gaseous OsCl4⁺, doublet, cation of: osmium tetrachloride by ωB97X-D3(BJ) → Hirshfeld charge on the Os atom 0.54 e, Hirshfeld charge on each Cl atom 0.11 e, Hirshfeld spin population on the Os atom 0.58, Hirshfeld spin population on each Cl atom 0.10
reaction SiI* + H* → HI* + Si* on Si-terminated tetragonal MoSi2(112) by optB88-vdW//rev-vdW-DF2 (remark: not checked against measurements; the surface itself rearranges) → reaction energy (each species adsorbed separately) 1.24 eV
gaseous Cu(thd), thd: 2,2,6,6-tetramethyl-3,5-heptanedionato by PBE0-D3(BJ) → Cu-O distance (centre to ligand) 1.872 Å, intrinsic atomic orbital charge on the central Cu 0.71 e, Bader charge on the central Cu 0.69 e
the gas-phase reaction Hf(CH2tBu)(NMe2)3 → Hf(NMe2)3 + CH2tBu by PBE0-D3(BJ) → Hf-C distance to the leaving ligand in the reactant 2.251 Å, total Wiberg-Mayer bond order to the leaving ligand 0.77, relaxed force constant of the bond that breaks 166 N/m, Bader charge on the leaving ligand in the reactant -0.60 e, electronic dissociation energy to unrelaxed fragments 365 kJ/mol
gaseous BCl2Br⁺, doublet, cation of: bromodichloroborane by ωB97X-D3(BJ) → harmonic wavenumber (mode 1 of 6 in ascending order) 151 cm-1, harmonic wavenumber (mode 2 of 6 in ascending order) 203 cm-1, harmonic wavenumber (mode 3 of 6 in ascending order) 374 cm-1, harmonic wavenumber (mode 4 of 6 in ascending order) 402 cm-1, harmonic wavenumber (mode 5 of 6 in ascending order) 701 cm-1, harmonic wavenumber (mode 6 of 6 in ascending order) 1150 cm-1
bare TiN(100), reaction Ru(EtCp)(dmpd) → Ru(dmpd)* + EtCp* (Ru(EtCp)(dmpd) = (2,4-dimethylpentadienyl)(ethylcyclopentadienyl)ruthenium) at a full inhibitor layer of trimethoxy(propyl)silane (bound by Si(nPr)(OMe)3 → SiC5H13O2* + CH3O*; 1.7 per nm²), 1.78 nm² cell, gas at 10 Pa by transition-state theory on optB88-vdW//r2SCAN+rVV10 (remark: not checked against measurements; a product has no bond to the surface, and might desorb; a spectator ligand has slipped on or left its metal; from a constrained structure, not a true saddle; with estimated vibrations) → log10 of the reverse rate constant in s⁻¹ (250 °C) -1.1
•N≡Ga3 center near the Si3N4 interface with polar GaN surfaces, 0.9 Å into the GaN from interface 2, the N face, (000-1), of GaN against Si3N4, total charge 0, reaction: N• + H2 → N-H + H by HISS (remark: one path at one site in one model; the released atom ends up bonded, not free; an end point may not be fully relaxed; more than one step, with one saddle converged; not checked against measurements) → energy of the transition state relative to the neutral dangling bond alone and H2 in the gas 0.48 eV
wurtzite ZnO (P63mc), K on Zn's site, in its lowest form at each charge by hybrid DFT (HSE06) (remark: not checked against measurements) → relaxation volume (charge -1, Fermi level at the valence band top) 12.3 Å³, relaxation volume (charge -1, Fermi level at the conduction band bottom) 9.7 Å³, slope of the formation energy with tensile biaxial strain in the (001) plane (charge -1, Fermi level at the valence band top) -120 meV/%, slope of the formation energy with tensile strain under uniaxial stress along [100] (charge -1, Fermi level at the valence band top) -34 meV/%
reaction cyclo[C(CF3)CHC(CF3)OSiHO]* → SiHOC(CF3)(CHC(CF3)(O))* on Rh(111) by rev-vdW-DF2 → O-Si distance in the transition state (breaking bond) 2.50 Å, magnitude of the transition state's imaginary frequency (rigid slab) 51 cm-1, net Bader charge on the adsorbate in the transition state -0.06 e, zero-point correction to the forward barrier -0.05 eV
octafluorocyclobutane adsorbed on bare Ir(111), coverage 0.98 per nm², intact by rev-vdW-DF2 (remark: the same calculation in r2SCAN+rVV10 missed its lab check) → adsorption energy (negative if bound) -0.29 eV
gas-phase reaction e + CHCl → CCl + H⁺ + 2e by CCSD(T)//ωB97X-D3(BJ) (remark: a ground state's spin is unsure; spin-contaminated) → thermochemical threshold energy at 0 K 16.90 eV
α-cristobalite SiO2(101) surface with 4.9 single silanol groups per nm², C atom (in C8H19N2OW; bonded to 3 H and C; one of 6 alike) of the adsorbed product of the step O-W(NtBu)2(NMe2)* + H2O → O-W(NtBu)2(OH)* + HNMe2 (earlier: W(NtBu)2(NMe2)2 binds at O-H and loses NMe2 as HNMe2), coverage 0.61 per nm² by r2SCAN+rVV10 (remark: the product may have lower forms) → bond length C-H 1.09 Å, bond length C-C 1.53 Å, height above the adsorbate-free surface's top heavy atom 4.0 Å
dissociation of adsorbed SiIN(CH3)2 to adsorbed N(CH3)2 and SiI on Si-terminated TiSi(210) (lattice constants b < c < a) by r2SCAN+rVV10//rev-vdW-DF2 (remark: not checked against measurements) → reaction energy (each species adsorbed separately) 0.63 eV
low-density amorphous InGaZnO4 (5.53 g/cm³), Ga atom (bonded to 4 O; 3.32 Å from the defect) at an O vacancy (charge 0; the missing O was bonded to 2 In and 1 Ga; nearest metals Ga at 1.2 Å, In at 1.8 Å, In at 2.6 Å, Ga at 3.3 Å and Zn at 3.6 Å) by HSE06 on r2SCAN geometries (remark: such values missed their lab check; a learned potential made the glass) → quadrupole coupling C_Q of ⁷¹Ga 12.5 MHz
baddeleyite-type HfO2, O–Si complex (O_{i}–Si_{Hf}), charge -1, spin 1/2, about C1 symmetry, nucleus: Hf with 8 O at 2.06 to 2.37 Å, 2.16 Å from the atom with the most spin by r2SCAN on HSE06 geometries (remark: this charge is never the stable one; the isotropic part lacks core polarization) → isotropic ¹⁷⁷Hf hyperfine coupling a -17.7 MHz, axial ¹⁷⁷Hf hyperfine coupling b (A∥ = a + 2b) -0.55 MHz
clean TiN(100) vs. amorphous Si3N4 (4.3 NH2/nm², 4.3 NH/nm²), initial uptake of (2,4-dimethylpentadienyl)(ethylcyclopentadienyl)ruthenium after the inhibitor trimethoxy(propyl)silane (100 Pa; a full layer wherever it stays), precursor at 10 Pa by transition-state theory on optB88-vdW//r2SCAN+rVV10 (no better than guessing on published processes) (remark: r2SCAN+rVV10 missed its lab check on sticking probabilities; first steps on ideal surfaces, not a film's selectivity; one patch of a glass that a learned potential made; the limits are for a further step that takes 1 s or no time; the slab has a lower form; this approach missed its lab check on selectivity) → lower limit of log10 of the uptake rate on TiN(100) over that on Si3N4 (150 °C) -28.1, lower limit of log10 of the uptake rate on TiN(100) over that on Si3N4 (250 °C) 4.9, lower limit of log10 of the uptake rate on TiN(100) over that on Si3N4 (350 °C) 1.1, upper limit of log10 of the uptake rate on TiN(100) over that on Si3N4 (150 °C) -20.1, upper limit of log10 of the uptake rate on TiN(100) over that on Si3N4 (250 °C) 6.7, upper limit of log10 of the uptake rate on TiN(100) over that on Si3N4 (350 °C) 4.6
second transition state in the aqueous cleavage of the Si-O bond of SiH2(OH)-OSiH3 (a cluster model of hydrogen silsesquioxane) by OH⁻, 3 further explicit waters, etchant at 1 mol/L, associative path; at this point: Si-O breaks by B3LYP-D4/C-PCM → Si-O distance (bond to the leaving group) 2.397 Å, magnitude of the imaginary frequency 103 cm-1
polar orthorhombic (Pca21) ZrO2 with Y on 6.25% of the cation sites, Si on 3.12% of the cation sites and compensating vacancies on 1.56% of the O sites, stress-free, one quasi-random Zr29Y2SiO63 cell, single domain, axis 1 the long one and 3 along the polarization as counted from fluorite by r2SCAN+rVV10 (remark: functionals disagree widely) → clamped-ion piezoelectric constant e33 0.59 C/m², internal-strain part of the piezoelectric constant e33 -1.35 C/m²
tetragonal P42/nmc ZrO2 with Gd and Nb substituting 12.5% and 12.5% of the cations, respectively, stress-free, one quasi-random Zr24Gd4Nb4O64 cell by r2SCAN+rVV10 → mean Bader charge of Gd 2.23 e, mean Bader charge of Zr 2.70 e, mean Bader charge of Nb 2.83 e, mean Bader charge of O -1.33 e
dissociative attachment process e + C2F5I → F + CF3CFI⁻ in the gas phase, parent molecule: pentafluoroiodoethane by r2SCAN-D4//ωB97X-D3(BJ) (remark: not checked against measurements) → thermochemical threshold energy at 0 K 2.65 eV
w-AlN, Si on the N site (Si_{N}), charge +2, spin 3/2, about C3v symmetry, nucleus: Si with 4 Al at 2.39 to 2.42 Å, part of the defect and with the most spin by DD-PBE0 on HSE06 geometries (remark: the isotropic part lacks core polarization) → isotropic ²⁹Si hyperfine coupling a -28.5 MHz, axial ²⁹Si hyperfine coupling b (A∥ = a + 2b) 0.66 MHz
(Y + Ta)-doped rutile TiO2 (16-f.u. cell, Ti sites substituted with 1 Y and 1 Ta), lowest arrangement found, stress-free, space group Cm, the ideal rutile cell's axes a ≤ b by r2SCAN+rVV10 (remark: this method missed its lab check; the rutile cell can't hold a distortion that may lower it; functionals disagree on how polar it is; the cell is polar, so this may be a frozen ferroelectric's response; undoped rutile TiO2 comes out much too soft) → soft-mode frequency along a 27 cm-1, soft-mode frequency along b 27 cm-1, soft-mode frequency along c 82 cm-1, soft-mode share of the ionic permittivity along a 0.43, soft-mode share of the ionic permittivity along b 0.43, soft-mode share of the ionic permittivity along c 0.33
gaseous ZrMe, name: methylzirconium by CCSD(T)//ωB97X-D3(BJ) (remark: not checked against measurements; a ground state's spin is unsure; spin-contaminated) → vertical ionization energy 6.29 eV, adiabatic ionization energy 6.28 eV, vertical electron affinity 0.63 eV, adiabatic electron affinity 0.69 eV
[Fe(C6H5N3)(H2O)5]³⁺ dissolved in water, octahedral, sextet, ligand bound by 1 ring N, protonated at ring N; ligand, in any protonation state: benzotriazole by B3LYP-D4/C-PCM with no outer waters → O-H bond length of the most positive H 0.974 Å, zero-point energy 611.0 kJ/mol, coordination number of Fe 6